Calculated properties

Task: estimate the MACE-MPA-0 (machine-learned potential) result for ε-Bi₂O₃ (-1.5% (100) biaxial strain) (remark: doubtful: it relaxed to a cell whose proportions differ from the given one's by over 8%).
Answer: elastic strain energy 1.618 meV/atom and avg. in-plane stress (+ = tension) -0.808 GPa